Calculated properties

formula, case, method, remark, result
"model SiOCH: methylated a-SiO2, 2.8 Si-CH3 nm⁻², 1.4 OH nm⁻²", "tricarbonyl(trimethylenemethane)ruthenium adsorbed on a full inhibitor layer of (3-aminopropyl)triethoxysilane (bound by APTES + H* → SiC7H18NO2* + C2H6O; 0.7 per nm²), 1.45 nm² cell, gas at 10 Pa", transition-state theory on ωB97M-V//r²SCAN+rVV10, not checked against measurements; one patch of a glass that a learned potential made; the slab may have a lower form; with estimated vibrations, "log10 θeq of the intact molecule at 250 °C, neglecting reactions -7.6"
clean Ru(0001) surface, "reaction Rh(acac)3 → Rh(acac)2* + acac* (Rh(acac)3 = tris(acetylacetonato)rhodium), 1.57 nm² cell, gas at 10 Pa", transition-state theory on optB88-vdW//r²SCAN+rVV10, "r2SCAN+rVV10 missed its lab check on sticking probabilities; crowded by its periodic images; from a constrained structure, not a true saddle; the adsorbed molecule has a nearly broken bond; the product can fall back, so it assumes a further step that takes 1 s; with estimated vibrations", "log10 of the net rate per site in s⁻¹ at 150 °C, ignoring competing reactions 2.5; log10 of the net rate per site in s⁻¹ at 250 °C, ignoring competing reactions 2.6; log10 of the net rate per site in s⁻¹ at 350 °C, ignoring competing reactions 2.3; log10 of the net rate per site in s⁻¹ at 450 °C, ignoring competing reactions 2.1"
clean Cu(111) surface, "reaction Al(iBu)3 → C12H26Al* + H* (by C-H scission; Al(iBu)3 = triisobutylaluminium) at a full inhibitor layer of aniline (bound by aniline → C6H6N* + ½ H2; 5.4 per nm²), 1.48 nm² cell, gas at 10 Pa", transition-state theory on optB88-vdW//r²SCAN+rVV10, "not checked against measurements; a surface atom is drawn up, over an unknown barrier; an unconfirmed saddle; with estimated vibrations", Arrhenius activation energy for reaction from the adsorbed state (250 °C) 1.77 eV; log10(k/s⁻¹) from the adsorbed state at 250 °C -3.8; log10 of the reaction probability per surface collision at 250 °C -15.2
pristine (100) surface of TiN, "dicobalt hexacarbonyl tert-butylacetylene adsorbed on a full inhibitor layer of aniline (bound by aniline → C6H6N* + ½ H2; 4.5 per nm²), 1.78 nm² cell", r²SCAN+rVV10, not checked against measurements, ΔE_ads for the molecularly adsorbed state (negative = stable) -0.63 eV